{"compound": "wurtzite Al0.67Sc0.33N(0001) capacitor with short-circuited Pt(111) electrodes", "system": "8 cation planes thick, ordered alloy with zigzag chains of the rarer cation, fcc Pt strained to fit the film, abrupt single-domain model, polarized from bottom to top, with one added N atom in the layer of cation plane 3 from the bottom, one per 55 Å², neutral cell", "method": "PBEsol with a finer k-mesh on r²SCAN+rVV10 geometries", "remark": "not checked against measurements", "formation energy of the added N, relative to N2 at 0 K, uncorrected [eV]": 2.76}